DFT results

We ran HSE06 on a Si dangling bond (backed by three Si, a model of the Pb1 centre) with added NH2 near the interface of SiO2/Si(001) (0.7 Å into the Si from interface 2) (remark: one site in one model; shallow levels aren't counted; a lower structure may be missing) and found that its charge state of lowest formation energy over the whole Si band gap is 0.00 e.